First-principles data

| Compound | Space group | Case | Theory | Result |
|---|---|---|---|---|
| Cu7Ge | Fm-3m | Bi substituting for Ge, 1 in 4 | r2SCAN | lattice constant a 7.324 Å; mean distance from the doped site to its 12 nearest neighbours 2.698 Å; change in volume per atom 3.387 % |
| orthorhombic GaBa2AsP(100) | Pmmn | film thickness 8.6 Å | r2SCAN | electron affinity 2.69 eV |
| Ni3AuBi8 | R-3 | - | PBEsol | density of states within about 0.4 eV of the Fermi level 0.482 states/eV per atom |
| rhombohedral Zn3BeSe4(11-20) | R3m | film thickness 3.9 Å | r2SCAN | electron affinity 2.95 eV |
| InGaNSb | Pmn21 | (100) surface, 9.6 Å film | GAM | electron affinity 4.23 eV |
| monoclinic CdAg2SiSeTe3 | Cm | - | r²SCAN+D3(BJ) | mean electron effective mass 0.10 electron masses |
| rhombohedral InB4N4P | R3m | neutral vacant boron site (site 1 of 4), 40-site supercell | r2SCAN | density of states within about 0.4 eV of the Fermi level 0.140 states/eV per atom |
| rhombohedral SnPb2Mg2S5 | R3m | - | r²SCAN+rVV10+SOC | mean electron effective mass 0.35 electron masses |